IrSiTe in P21/c, (010) surface, 12.5 Å film; HSEsol; ionization potential: 5.30 eV
tau-boride Co20Al3B6, Br incorporated on the B sublattice (BrB), 1 in 6; PBEsol (remark: doubtful); net spin moment of the cell: 15.85 μB